First-principles data

According to r²SCAN with semicore states, an O atom (bonded to 1 In, 1 Ga and 1 Zn at 1.79 to 2.07 Å) in amorphous InGaZnO₄ (a-InGaZnO₄) (no defects, quench #1) (remark: such values missed their lab check; a learned potential made the glass) has a C_Q(¹⁷O) of 5.27 MHz.